4H-silicon carbide, vanadium replacing Si next to a native C interstitial, 4H, charge +1, S = 1, quasi-cubic Si site, approx. C_3v symmetry by PBEsol on HSE06 geometries (remark: the ground state is unsure) => summed spin population Σρ(C) 0.98 electrons, summed spin population Σρ(Si) 0.25 electrons, summed spin population Σρ(V) 0.77 electrons